formula & space group & functional & ΔH$_{f}$ [eV per atom] \\
\hline
ordered CdS$_{0.5}$Se$_{0.5}$ & P6$_{3}$mc, #186 & PBEsol & -0.59 \\
PbSiBi2 & P3m1 & PBE & 0.31 \\